1. LaCsSeTe (R3m): DFT-PBEsol G_VRH 16.61 GPa, E_VRH 42.15 GPa, C11 53.62 GPa, C12 16.93 GPa, C13 20.26 GPa
2. In2CN2O2 (P-3m1): SevenNet-l3i5 (machine-learned potential) G_VRH 15.33 GPa, E_VRH 43.92 GPa, C11 149.0 GPa, C12 111.5 GPa, C13 90.53 GPa, C33 114.6 GPa